Computed values

At the r2SCAN+rVV10//rev-vdW-DF2 level, acac-covered Cu(111) (1.41 nm² cell, acac: acetylacetonate) (remark: not checked against measurements) shows an average formation energy per adsorbate at a coverage of 0.7 nm⁻², relative to gas-phase CH4, H2O and H2 of 5.19 eV, an average formation energy per adsorbate at a coverage of 1.4 nm⁻², relative to gas-phase CH4, H2O and H2 of 5.17 eV, an average formation energy per adsorbate at a coverage of 2.1 nm⁻², relative to gas-phase CH4, H2O and H2 of 5.23 eV, an average formation energy per adsorbate at a coverage of 2.8 nm⁻², relative to gas-phase CH4, H2O and H2 of 5.26 eV, an average formation energy per adsorbate at a coverage of 3.5 nm⁻², relative to gas-phase CH4, H2O and H2 of 5.36 eV and an average formation energy per adsorbate at a coverage of 4.3 nm⁻², relative to gas-phase CH4, H2O and H2 of 5.57 eV.
At the r2SCAN level, a freestanding 0.23-nm-thick (112)-oriented thin film of titanium trialuminide (I4/mmm) (D022 structure, 1 atomic layer) (remark: this method missed its lab check on elements' work functions; magnetic here, unlike the bulk, perhaps spuriously) shows an electron work function of 4.25 eV.
According to r2SCAN+rVV10, the reaction O-H* + SiMe3(NC4H8) → O-SiMe3* + pyrrolidine (first ligand exchange) on α-cristobalite SiO2(101) with 4.9 single silanols per nm² (1.63 nm² cell) (remark: this method missed its lab check on barriers; a higher saddle may lie on the way; a lower path may exist) has a barrier height referenced to the adsorbed state of 0.50 eV and an ETS relative to separated reactants of -0.59 eV.
According to r2SCAN+rVV10, the band of the O-H stretch of weakly hydrogen-bonded OH bonded to Sn (6 modes per cell) on hydroxylated rutile SnO2(110), with 4.7 terminal OH and 4.7 bridging OH per nm² (1.3 nm² cell) (remark: not checked against measurements) has an IR band intensity per simulation cell (electric field along the surface normal) of 63 km/mol.
At the r2SCAN level, an O atom (bonded to 1 Ga and 2 Zn; 2.95 Å from the defect) at an O vacancy holding two H (charge 0; as two H on metals; the missing O was bonded to 1 In and 3 Zn; nearest metals Zn at 1.9 Å, In at 2.0 Å, Zn at 2.1 Å, Zn at 2.9 Å and Zn at 3.1 Å) in a-InGaZnO4 at a low density of 4.75 g/cm³ (remark: not checked against measurements; a learned potential made the glass; with the core hole its sign may differ) shows an O 1s binding energy shift in the initial-state approximation, relative to the O mean in the pristine film of -0.60 eV and a change in the atom's initial-state O 1s binding energy on introducing the defect of 0.05 eV.
At the ωB97M-V/SMD//B3LYP-D4 level, the attack of H3PO4(aq) that breaks the Si–N bond of Si(NH2)(OH)2-N(SiH3)2 (a cluster representing silicon nitride) (3 added explicit waters, c(etchant) = 1 mol/L, along the associative path) (remark: this method missed its lab check) shows a ΔG of the reactant complex vs. separated reactants (25 °C) of -5.4 kJ/mol, an activation free energy from the separated reactants to the first transition state (Si–O bond formation) at 25 °C of 2.4 kJ/mol, a G_rel of the 1st intermediate (adduct, T = 25 °C, referenced to separated reactants) of -21.5 kJ/mol, a free energy of the hydrogen-transfer transition state TS2 with respect to the isolated reactants at 25 °C of 26.4 kJ/mol, a ΔG(IM2) relative to isolated reactants (adduct, T = 25 °C) of -4.3 kJ/mol and a Gibbs free energy of TS3 (Si-N bond cleavage) relative to the separated reactants at 25 °C of 4.8 kJ/mol.
According to r2SCAN+rVV10, a free-standing (110) film of 4 cation layers cut from rutile (P42/mnm) TiO2 (in-plane lattice relaxed, with areas as cut, bare) (remark: not checked against measurements) has a mean effective coordination number CN_eff for cation plane 1 from the top surface and its counterpart from the bottom surface of 5.0 and a mean effective coordination number CN_eff for cation plane 2 from the top surface and its counterpart from the bottom surface of 5.5.
At the rev-vdW-DF2 level, SiH3(NiPr2) adsorbed on the clean Ru(0001) surface (coverage 0.99 per nm², reacted: split into SiC6H14N (on Ru) and 3 × H (on Ru), 3 Si-H bonds opened) (remark: the same calculation in r2SCAN+rVV10 missed its lab check; other products may be lower) shows a reactive adsorption energy from the gas (negative if exothermic) of -4.20 eV.